Simulation summary

- SiH<sub>2</sub>Cl<sub>2</sub> on an unpassivated rutile GeO<sub>2</sub>(110) surface, undissociated, 0.93 molecules/nm²: r2SCAN+rVV10 (remark: at best metastable, as a reacted form is lower in r2SCAN+rVV10) shortest Cl(adsorbate)-Ge(surface) bond length 2.91 Å, largest Δr(Si–Cl) upon adsorption 0.022 Å, largest Δr(Si–H) upon adsorption -0.011 Å